Simulation summary

With harmonic transition-state theory on rev-vdW-DF2, we obtain for the surface reaction CO(ads) → C(ads) + O(ads) on Rh(211) with 7.5 preadsorbed O atoms per nm² (1.07 nm² cell) (remark: this method missed its lab check on clean surfaces' barriers; the layer rearranges into a higher form than its reference, and a lower one may exist; the barrier may be too low, as DFT didn't follow the whole path) a log10 of the forward rate constant in s⁻¹ (200 °C) of -17.8, a log10 of the forward rate constant in s⁻¹ (300 °C) of -12.6, a log10 of the forward rate constant in s⁻¹ (400 °C) of -9.0, a log10 of the backward rate constant in s⁻¹ (300 °C, per site at unit coverages) of 0.4 and a log10 of the reaction probability per collision from the gas (300 °C, if the layer doesn't block it) of -14.4.
With rev-vdW-DF2, we obtain for the reaction SiH* → H* + Si* on Si-terminated TiSi(210) (axes b < c < a) (remark: this method missed its lab check) an activation barrier from the adsorbed reactant of 0.28 eV.
With r2SCAN+rVV10, we obtain for iPrOH adsorbed on bare InP(110) (coverage 0.68 per nm², intact) (remark: this method missed its lab check) an adsorption energy (negative if bound) of -1.15 eV.
Calculations on substitutional Ru at a top-layer Si site of Co/Si-terminated CoSi₂(110) with r2SCAN+rVV10 on rescaled rev-vdW-DF2 geometries (remark: the same calculation in rev-vdW-DF2 missed its lab check on pure metals; metastable, as a structure with a displaced host atom lies lower) yield a substitution energy (Ru taken from solid Ru, Si returned to solid Si) of 1.41 eV and a segregation energy (from the like site 3.8 Å deep, negative if this site is favored) of 0.49 eV.
Calculations on the reaction Al(CH3)2Cl* → Al(CH3)2* + Cl* on Mo(110) with harmonic transition-state theory on RPBE//rev-vdW-DF2 (remark: it probably has a faster way to split) yield a log10 of the forward rate constant in s⁻¹ (200 °C) of 12.6, a log10 of the forward rate constant in s⁻¹ (300 °C) of 12.6, a log10 of the forward rate constant in s⁻¹ (400 °C) of 12.7, a log10 of the backward rate constant in s⁻¹ (300 °C, per site at unit coverages) of 7.4 and a log10 of the reaction probability per collision from the gas (300 °C) of 0.0.
Calculations on SiHMe3 adsorbed on bare cubic TaN(100), distorted (coverage 0.65 per nm², intact) with r2SCAN+rVV10 (remark: the thin slab distorts; the surface is metastable, as it has a lower form; at best metastable, as a reacted form is lower in r2SCAN+rVV10) yield a net Bader charge on the adsorbate of 0.01 e and a work function change on adsorption of -0.58 eV.
With CCSD(T)//ωB97M-V, we obtain for the gas-phase reaction SnH2 → Sn + H2 (remark: not checked against measurements; the products need a change of spin) an activation enthalpy at 298 K (one step) of 128.3 kJ/mol.
Calculations on dissolved Na in WC in P-6m2, no. 187 (rich limits set by the pure elements or spontaneous vacancies, ignoring other compounds) with PBEsol on r2SCAN geometries (remark: not checked against measurements) yield an equilibrium activation energy of diffusion as an interstitial, from its most stable site (W-rich) of 6.65 eV and an equilibrium activation energy of diffusion as an interstitial, from its most stable site (C-rich) of 7.14 eV.
Calculations on the gas-phase reaction ReCp(CO)2(PEt3) → ReCp(CO)(PEt3) + CO with a collision-limit estimate on ωB97M(2)//PBE0-D3(BJ) (remark: not checked against measurements) yield a log10 of an upper bound on the high-pressure rate constant in s⁻¹ (200 °C) of -13.4, a log10 of an upper bound on the high-pressure rate constant in s⁻¹ (300 °C) of -7.9 and a log10 of an upper bound on the high-pressure rate constant in s⁻¹ (400 °C) of -4.0.
Calculations on an As-for-Al substitution (AsAl) in zinc-blende AlSb (neutral, 1e20 defects/cm³) with r2SCAN + T-matrix and Boltzmann transport (remark: this method missed its lab check) yield a lattice thermal conductivity at 300 K (free paths limited by boundaries to 20 nm) of 4.39 W/(m K), a lattice thermal conductivity at 300 K (free paths limited by boundaries to 100 nm) of 8.66 W/(m K) and a lattice thermal conductivity at 300 K (free paths limited by boundaries to 1000 nm) of 14.3 W/(m K).
Calculations on cyclo-C(CHCH₂)CHCHCHCHCH adsorbed on Ru(0001) with RPBE//rev-vdW-DF2 (remark: the same calculation in rev-vdW-DF2 missed its lab check) yield an adsorption energy (negative if bound) of -1.31 eV and a formation energy (against CH4(g) and H2(g)) of 8.51 eV.
Calculations on MoCl5 adsorbed on a full inhibitor layer of hexanethiol (bound by HexSH + OH* → C6H13S* + H2O; 4.5 per nm²) on OH-terminated amorphous Al₂O₃ (7.2 OH nm⁻²) (1.11 nm² cell) with rev-vdW-DF2//r2SCAN+rVV10 (remark: not checked against measurements; one patch of a glass that a learned potential made; the adsorbed precursor has a lower state, perhaps behind a barrier; the slab has a lower form) yield a molecular adsorption energy (negative if bound) of -0.49 eV.
With PBEsol ΔSCF on r2SCAN+rVV10 geometries, we obtain for an F atom (bonded to Si of the surface) of reacted CF2 (split into CF (on Ni and Si) and F (on Si)) on clean (010)-oriented NiSi surface (Pnma convention, b shorter than a and c) (coverage 0.89 per nm²) (remark: its lab check passed, but had no case like this; the thin slab distorts; the surface is metastable, as it has a lower form; other products may be lower) a core-level F 1s binding energy (from the Fermi level, calibrated to one measured line) of 684.98 eV.
With HSE06 (partly with r2SCAN force constants) + T-matrix and Boltzmann transport, we obtain for In on C's site in 4H-SiC in P63mc (4H polytype, hexagonal (h) C site, charge +1, 2 unpaired electrons, no free-carrier scattering, 1e20 defects/cm³) (remark: the same calculation in r2SCAN missed its lab check on dopants that give free carriers; the defect's scattering is probably a little low; leaves out scattering by the defect's spin or reorientation; from a small supercell, whose images affect the defect strongly) a lattice thermal conductivity at 300 K (perpendicular to c) of 129 W/(m K) and a lattice thermal conductivity at 300 K (along c) of 119 W/(m K).
With optB88-vdW//rev-vdW-DF2, we obtain for the reaction WF6(g) + 7/2 SiH4(g) → WSi2(s) + 3/2 SiF4(g) + 7 H2(g) (remark: this method missed its lab check, putting depositions too far uphill) an electronic reaction energy of -5.73 eV, a reaction free energy with each gas at 1 bar (200 °C) of -7.80 eV, a reaction free energy with each gas at 1 bar (300 °C) of -8.19 eV and a reaction free energy with each gas at 1 bar (400 °C) of -8.59 eV.
Calculations on a Ge-for-Zr substitution (GeZr) in ZrHfO₄ in P2₁, no. 4 (an ordered alloy) with DD-RSH-CAM yield a distance from the Ge atom to its nearest neighbour, O (charge +2) of 1.81 Å, a displacement of the Ge atom from the lattice site (charge +2) of 0.36 Å, a distance from the Ge atom to its nearest neighbour, O (charge 0) of 1.85 Å, a displacement of the Ge atom from the lattice site (charge 0) of 0.24 Å, a distance from the Ge atom to its nearest neighbour, O (charge -2) of 1.94 Å and a displacement of the Ge atom from the lattice site (charge -2) of 0.31 Å.
Calculations on the gas-phase dissociation InH2(SMe) → InH(SMe) + H with r2SCAN-D4//ωB97X-D3(BJ) (remark: not checked against measurements) yield a bond dissociation energy at 0 K of 2.86 eV.
With ωB97M-V//ωB97X-D3(BJ), we obtain for gaseous Rh(Me-amd)(C2H4)2⁺ (cation of: (N,N'-dimethylacetamidinato)bis(ethylene)rhodium) a ground-state spin multiplicity of 2.
Calculations on H2O adsorbed on a full inhibitor layer of (dimethylamino)trimethylsilane (bound by SiMe3(NMe2) + H* → SiC3H9* + C2H7N; 3.0 per nm²) on hydroxylated m-ZrO₂(-111) surface (4.5 bridging OH/nm²) (1.33 nm² cell, gas at 10 Pa) with transition-state theory on optB88-vdW//r2SCAN+rVV10 (remark: r2SCAN+rVV10 missed its lab check on layers' densities and losses) yield a log10 of the equilibrium fractional coverage by the intact molecule, ignoring reactions (250 °C) of -5.5.
With HSE, we obtain for interstitial W in wurtzite GaN in P63mc (net spin 1 μB at charge +3 and 2 μB at charge +2, in a metastable form at charge +3) a mass-weighted displacement ΔQ between the charge states (+3/+2) of 2.05 amu^½ Å and a largest displacement of an atom between the charge states (+3/+2) of 0.12 Å.
With HSE06 on r2SCAN geometries, we obtain for an O atom (bonded to 2 In, 1 Ga and 1 Zn; 2.56 Å from the defect) at interstitial H (charge +1; as a hydroxyl; nearest metals In at 2.5 Å, In at 2.5 Å, Zn at 2.6 Å, In at 2.7 Å and In at 2.7 Å) in InGaZnO₄ (amorphous, low density, 4.75 g/cm³) (remark: such values missed their lab check; a learned potential made the glass) a quadrupole coupling C_Q of ¹⁷O of 3.68 MHz.
Calculations on a C-for-Si substitution (CSi) in β-Si₃N₄ in P6₃/m, no. 176 (neutral, 1e20 defects/cm³) with PBEsol (partly with r2SCAN force constants) + T-matrix and Boltzmann transport (remark: the same calculation in r2SCAN missed its lab check; this method makes the pure crystal's conductivity far too high) yield a mean phonon-defect scattering rate from the mass change alone (2 THz) of 0.049 ns⁻¹, a mean phonon-defect scattering rate from the mass change alone (3 THz) of 0.29 ns⁻¹, a mean phonon-defect scattering rate from the mass change alone (4 THz) of 0.67 ns⁻¹, a mean phonon-defect scattering rate from the mass change alone (6 THz) of 4.1 ns⁻¹, a mean phonon-defect scattering rate from the mass change alone (8 THz) of 14 ns⁻¹ and a mean phonon-defect scattering rate from the mass change alone (12 THz) of 23 ns⁻¹.
Calculations on CH₂CCHCCH adsorbate on RuAl(100), Al-terminated with detailed balance with unit sticking on optB88-vdW//rev-vdW-DF2 (remark: the same calculation in rev-vdW-DF2 missed its lab check on binding energies) yield a log10 of the desorption rate constant in s⁻¹ (200 °C) of -10.5, a log10 of the desorption rate constant in s⁻¹ (300 °C) of -5.1 and a log10 of the desorption rate constant in s⁻¹ (400 °C) of -1.4.
With HSE, we obtain for C on N's site in h-BN in P63/mmc a distance from the C atom to its nearest neighbour, B (charge +1) of 1.54 Å, a displacement of the C atom from the lattice site (charge +1) of 0.01 Å, a distance from the C atom to its nearest neighbour, B (charge 0) of 1.51 Å and a displacement of the C atom from the lattice site (charge 0) of 0.01 Å.